DFT results

Q: What does harmonic transition-state theory on optB88-vdW//rev-vdW-DF2 give for HCHO* dissociation to HCO* and H* on Ru(0001) with 1.9 preadsorbed methylcyclopentadienyl groups per nm² (1.59 nm² cell) (remark: the same calculation in rev-vdW-DF2 missed its lab check on clean surfaces' barriers; any barrier to entering the layer is left out)?
A: The log10 of the reactive uptake coefficient at 300 °C, excluding site blocking by the layer is 0.0.